According to DFT-PBEsol, CdHgSTe (P3m1) (remark: doubtful) has a mean κ_lat (T = 300 K) of 1.108 W/m·K, a κph(300 K) perpendicular to the c axis of 1.212 W/m·K, a lattice contribution to the c-axis thermal conductivity at 300 K of 0.898 W/m·K and a directionally averaged lattice thermal conductivity at 300 K without isotope scattering of 1.114 W/m·K.